Q: What does r2SCAN give for Mg3SnC4O12 (space group No. 155)?
A: The nearest neighbours (C–O) is 1.28 Å, the nearest neighbours (Mg–O) is 2.03 Å and the nearest neighbours (Sn–O) is 2.48 Å.

Task: estimate the r²SCAN+rVV10 result for Pu2UK3S6 (space group No. 12).
Answer: site moments (U) 2.41 μB and site moments (Pu) 4.83 μB